compound; space group; case; measured; theory; remark; hole mass (harmonic mean over directions) [m_e]
SnSiO4; Pmma; -; -; GGA-PBE; doubtful; 1.560
InNbO4; P-4m2; -; -; r²SCAN; -; 1.545
CuC5N3H4S; P21; -; -; PBE+D3; -; 1.430
Ti₂ZnMgO₆; No. 15; -; -; GGA-PBE; doubtful; 4.123
Zr₂CaSrO₆; No. 123; -; -; GGA-PBE; doubtful; 1.302
pyrochlore TaAgO₃; -; -; -; PW91; -; 1.096
beta-GaSe; P63/mmc; +1.2% biaxial strain in the (0001) plane; unstrained GaSe (hexagonal, P63/mmc): hole mass = 0.8 m_e (in the basal plane); PBEsol+D3(BJ); -; 0.143
Ga2Al3P4As; R3m; -; -; revTPSS; -; 0.325